Compound	Symmetry	System	Theory	Remark	Result
ordered In0.5Al0.5P	P-4m2	Ag substituting for Al	DD-RSH-CAM	-	photoluminescence linewidth at 300 K for recombination of a conduction-band electron with the defect in charge state -1 0.21 eV
outward migration of atomic nitrogen at the silicon-terminated (021) surface of ZrSi2	-	axes c < a < b, 1.6 N atoms/nm², from its most stable site 2.58 to 5.16 Å deep to that up to 2.58 Å deep	RPBE on rescaled rev-vdW-DF2 geometries	not checked against measurements; not the effective barrier, as the route passes a lower minimum that would trap the atom	saddle-point energy relative to the initial site, ZPE not included 0.47 eV
dissociation of adsorbed SiH3Cl into SiH3* and Cl* on Si-terminated CoSi2(111) bearing 1.8 PF3 per nm²	-	in-plane cell area 1.12 nm²	r²SCAN+rVV10//rev-vdW-DF2	the same calculation in rev-vdW-DF2 missed its lab check on clean surfaces' barriers	activation energy from the adsorbed reactant 0.76 eV; reverse activation barrier from the separately adsorbed products 1.56 eV; saddle-point energy with respect to the gaseous reactant 0.41 eV; E_TS(covered) − E_TS(clean), both relative to the gas phase -0.09 eV
sapphire (aluminum oxide)	-	pair made of N substituting for O and Ca substituting for Al, charge -1, spin 1/2, about C1 symmetry, nucleus: Ca with 5 O at 2.07 to 2.29 Å and 1 N at 2.31 Å, part of the defect, 2.31 Å from the atom with the most spin	PBEsol on HSE06 geometries	-	⁴³Ca quadrupolar coupling constant C_Q -4.35 MHz; Voronoi atomic spin population ρ 0.029 electrons
hydroxylated monoclinic HfO2(-111), with 2.3 terminal OH and 2.3 bridging OH per nm²	-	C atom (bonded to 3 H and N; one of 6 alike) of intact adsorbed HfCp(NMe2)3, coverage 0.76 per nm²	r²SCAN ΔSCF on r²SCAN+rVV10 geometries	not checked against measurements	binding-energy shift of the C 1s photoelectron line from that of C with 3 H and one N as bonded neighbours in the gaseous HfCp(NMe2)3 precursor -0.23 eV; initial-state C 1s CLS (ref.: C bonded to 3 H and N in gas-phase HfCp(NMe2)3) 1.11 eV
LaF3(0001)	-	ligand transfer F* + SiF2Cl2 → Cl* + SiF3Cl, which hands Cl to a top La atom (originally bonded to 9 F), surface area of 1.33 nm² per cell	r²SCAN+rVV10	-	ZPE correction to E_ads before reaction 0.04 eV
4H-silicon carbide	-	pair made of F substituting for C and Al substituting for Si, 4H polytype, charge +1, spin 1/2, on the hexagonal site of Si and the quasi-cubic site of C, about Cs symmetry, nucleus: Si with 4 C at 1.88 to 1.92 Å, 2.91 Å from the atom with the most spin, mean of 2 alike	r²SCAN on HSE06 geometries	this charge is never the stable one; the isotropic part lacks core polarization	²⁹Si Fermi contact term -19.9 MHz; ²⁹Si dipolar hyperfine coupling T (A∥ = a_iso + 2T) -0.90 MHz
a single Ti adatom on Cu(100) under 1.5% of biaxial tension	-	-	r²SCAN+rVV10	-	d_TS(ad–Cu), shortest, lowest-barrier hop 2.37 Å; height h at the TS of the most favorable hop, above the top atom of the clean surface 1.79 Å; Bader charge at the saddle point of the lowest-barrier hop 0.93 e; Hirshfeld spin moment (absolute value) of the diffusing adatom at the top of the lowest hopping barrier 1.92 Bohr magnetons
amorphous InGaO_x (In/Ga = 1/5)	-	Ga atom (bonded to 4 O at 1.81 to 1.87 Å) (the lower in coupling of 2 such), sample 6, generated by quenching, no defect introduced	r2SCAN	such values missed their lab check; a learned potential made the glass	gallium-71 quadrupolar coupling C_Q -15.5 MHz; quadrupolar asymmetry parameter η_Q 0.75
α-quartz germania	P3121	pair made of Si substituting for Ge and Al substituting for Ge, charge -1, C1 symmetry, local vibrational mode: the 2nd highest of 11, mostly of atoms other than the defect's Si and Al	r2SCAN	its lab check passed, but had no case like this; may lie within the host's longitudinal optical band	harmonic vibrational frequency 1010 cm-1; harmonic frequency with the defect's ²⁸Si replaced by ³⁰Si 1008 cm-1
c-silicon	-	pair made of Li at an interstitial site and a substitutional Zn dopant, charge 0, spin 1/2, about C1 symmetry, nucleus: Si with 4 Si at 2.36 to 2.37 Å, 7.69 Å from the atom with the most spin	PBEsol on HSE06 geometries	probably depends on the cell's size	Voronoi atomic spin population ρ 0.019 electrons
tetragonal BTO	-	Nb substituting for Ba	r²SCAN with HSE06 band edges	the perfect host is probably unstable at 0 K; a further charge may be stable	maximum stable charge state 3 e
NbB2	P6/mmm	Fe on B's site	r2SCAN	-	net Bader charge of iron -0.67 e; Fe magnetic moment 0 Bohr magnetons; relaxation volume 7.0 Å3; shortest Fe-B interatomic distance 1.89 Å
hafnium disilicide	Cmcm	free-standing 1.89 nm thick (110) film, 32-layer slab, Si-terminated on both sides, outermost Si–Si interlayer spacing 0.38 Å before relaxation, transport along [001] at 300 K	r2SCAN	not checked against measurements	Sharvin conductance per unit width with E_F shifted by -0.2 eV 6.26 G₀/nm; Sharvin conductance per unit width with E_F shifted by -0.1 eV 6.64 G₀/nm; Sharvin conductance per unit width with E_F shifted by +0.1 eV 5.91 G₀/nm; Sharvin conductance per unit width with E_F shifted by +0.2 eV 6.14 G₀/nm
diamond-cubic Ge	Fd-3m	Al on Ge's site next to S on Ge's site, at the measured lattice, charge 0, spin 1/2, about C3v symmetry, nucleus: S with 1 Al at 2.41 Å and 3 Ge at 2.51 to 2.52 Å, part of the defect, 2.51 Å from the atom with the most spin	PBEsol on HSE06 geometries	the cell is far too small for this state; sensitive to the k-mesh	quadrupole coupling constant (QCC) eQV_zz/h for sulfur-33 7.41 MHz; Voronoi atomic spin population ρ 0.051 electrons
an O vacancy with added 2 H near the interface of amorphous HfO2 on amorphous InGa3Zn2O8	-	0.7 Å into the amorphous InGa3Zn2O8 from interface 1	HSE06	one site in one model; not checked against measurements	passivation energy gain relative to 2 free H atoms (positive = bound), for charge 0 both with and without the added atoms 3.81 eV
reaction Ru(C6H6)(tmm)(g) + 10 HCHO(g) → Ru(s) + 5 C2H2(g) + 10 CO(g) + 11 H2(g)	-	tmm: trimethylenemethane	RPBE//rev-vdW-DF2	this method missed its lab check, putting depositions too far uphill	electronic reaction energy ΔE_r 12.78 eV; free energy of reaction, ΔG_r, at 200 °C and a partial pressure of 1 bar for each gas 0.56 eV; free energy of reaction, ΔG_r, at 300 °C and a partial pressure of 1 bar for each gas -1.50 eV; free energy of reaction, ΔG_r, at 400 °C and a partial pressure of 1 bar for each gas -3.59 eV
Nb cluster (n = 4) deposited on α-cristobalite SiO2(101) with 4.9 Q³ (single) silanols per nm²	-	best structure from the search, no reaction with the substrate	rev-vdW-DF2	the same calculation in r2SCAN+rVV10 missed its lab check; may include a change of the surface itself; rests on an intact structure that is metastable against reacting with the surface; a lower structure may have been missed	E_b/n relative to isolated adatoms (positive = attractive) 3.18 eV; single-atom removal energy, referenced to an isolated adatom on the surface 4.19 eV; ΔE per atom relative to bulk metal 3.12 eV; splitting energy into 2-atom + 2-atom adsorbed clusters 3.93 eV
splitting of CHCHCCHCHCHC* into CHCCHCHCHC* and CH* on the (010) face of NiSi terminated by nickel and silicon (b the shortest axis, c the longest)	-	-	optB88-vdW//rev-vdW-DF2	not checked against measurements; the surface itself rearranges	reaction energy relative to isolated adsorbed species, without coadsorbate interactions 0.39 eV
amorphous InZnO_x (In/Zn = 5/1)	-	In atom (bonded to 5 O; to 6 O without the defect; 2.50 Å from the defect) at an O vacancy with one H 4.1 Å away (charge +1; as H on metal; the missing O was bonded to 4 In; the metals nearest to the vacant site are In at 2.2 Å, In at 2.3 Å, In at 2.5 Å, In at 2.7 Å and Zn at 2.9 Å)	r2SCAN	not checked against measurements; a learned potential made the glass; without the cell's charged background, about 0.2 eV higher per unit of positive charge; with the core hole its sign may differ	initial-state ΔBE(In 1s) vs. the In mean in the defect-free film 0.15 eV; initial-state ΔBE(In 1s) vs. the same atom without the defect 0.27 eV
OsAl	Pm-3m	vacancy-assisted In migration, Al-substitutional, in a pair with V_Al, rich limits at Δμ_i = 0 or zero vacancy formation energy, whichever is reached first, without other compounds	RPBE on r²SCAN geometries	the same calculation in r2SCAN missed its lab check; an upper bound; diffusion in real samples may be far faster	diffusion activation energy at the equilibrium vacancy concentration under Os-rich conditions 5.37 eV; diffusion activation energy at the equilibrium vacancy concentration under Al-rich conditions 6.10 eV
rutile SnO2	P42/mnm	In on Sn's site next to Sb on Sn's site, charge +1, spin 1/2, about Cs symmetry, nucleus: Sn with 6 O at 2.05 to 2.08 Å, 4.77 Å from the atom with the most spin, mean of 2 alike	DD-PBE0 on HSE06 geometries	the isotropic part lacks core polarization	isotropic ¹¹⁹Sn hyperfine coupling constant A_iso 16.7 MHz; anisotropic ¹¹⁹Sn hyperfine coupling constant b (A∥ = a + 2b) -0.88 MHz
clean Rh(111) surface	-	band of the N-N stretch of NH2 bonded to N and Rh (mixed with the wag of NH2 bonded to N and Rh; one mode per cell) at the reacting site after the step N2H4 → NHNH2* + H* (N2H4 dissociates at a bond to H), in-plane cell area of 1.0 nm²	PBEsol	the product may have lower forms	⟨d⟩ of the stretching bonds 1.434 Å
protonolysis reaction GaFI2(g) + HI(g) → GaI3(g) + HF(g)	-	-	ωB97M-V//ωB97X-D3(BJ)	-	enthalpy change from reactants to products at 298 K -38.0 kJ mol⁻¹; Gibbs free energy of reaction at 100 °C and 1 bar -31.3 kJ mol⁻¹; Gibbs free energy of reaction at 200 °C and 1 bar -29.0 kJ mol⁻¹; Gibbs free energy of reaction at 300 °C and 1 bar -26.7 kJ mol⁻¹; Gibbs free energy of reaction at 400 °C and 1 bar -24.4 kJ mol⁻¹